Crystal	Space group	System	Method	Remark	Surface energy [J/m^2]
Ga3Pt9B4	P-62c, no. 190	(10-11) face	r2SCAN meta-GGA	-	1.4
Ta2BaO6	Pbam, no. 55	(110) face	r2SCAN meta-GGA	-	1.0
AlCuGd	P-62m, no. 189	(20-21) face	r2SCAN meta-GGA	-	1.4
MoTiB2	Amm2, no. 38	(013) face	r2SCAN meta-GGA	-	3.6
NiGeSb	Pbca, no. 61	(001) face, spin polarization neglected	r2SCAN meta-GGA	-	0.9
SF48Se7	R-3, no. 148	(11-23) face	r2SCAN+rVV10	-	0.1
Ti4Bi2NaKO12	Amm2, no. 38	(010) face	r2SCAN meta-GGA	-	1.1
Cu5Sn2Te7	C2	(111) surface	r2SCAN meta-GGA	-	0.4
Cu6Pd	R-3m, no. 166	(21-37) face	r2SCAN meta-GGA	-	1.6
IrFe5	Cmmm, no. 65	(010) face	r2SCAN meta-GGA	-	2.6
ε-VO5P	Cc, no. 9	(111) face	r2SCAN meta-GGA	may be polar	0.7
CdCu2SiTeSe3	Cm, no. 8	(111) face	r2SCAN+rVV10	-	0.5
Pt3Ni2	I4/mmm, no. 139	(103) face	r2SCAN meta-GGA	-	2.0
AgGePS	Pca21, no. 29	(010) face	r2SCAN meta-GGA	-	0.2
Mo7Ti	P4/mmm, no. 123	(111) face	r2SCAN meta-GGA	-	3.3
Ba2BN2Br	R-3m, no. 166	(10-11) face	r2SCAN+rVV10	-	0.6